First-principles data

Q: What does r2SCAN give for MnCo2 (P-3m1)?
A: The μ_0M_s is 2.37 T and the DOS spin polarization at EF is -50 %.

Q: What does r2SCAN give for SrMgAu2Ge2 (P-3m1)?
A: The magnitude of CQ(Ge) is 39.6 MHz and the position of the highest-frequency peak in the germanium NQR spectrum is 6.60 MHz.

Task: estimate the r2SCAN result for GdPdSbO6 (P312, #149).
Answer: nearest-neighbour Sb–O distance 1.99 Å, nearest-neighbour Pd–O distance 2.00 Å and nearest-neighbour Gd–O distance 2.33 Å

Task: estimate the HSE06 result for C3H4LiN7O (P-1).
Answer: theoretical Eg 4.96 eV